DFT results

Se2 Te1 Y2 (space group #71) | GAM | Debye temperature from elastic constants 213.0 K
SrRh2Sn2 (space group Fmmm) | HSE06 | density of electronic states g(E) within roughly 0.4 eV on either side of the Fermi level 0.316 states/eV per atom